* orthorhombic RuV (Pmma): r2SCAN mass per unit volume 9.40 g/cc, energy above the convex hull of competing phases 6 meV atom⁻¹, cohesive energy Ec 5.81 eV atom⁻¹, Fermi-level density of states 0.44 per eV per atom
* monoclinic O11Ta2Zr3 (C2): r2SCAN formation energy from the elements -3.42 eV atom⁻¹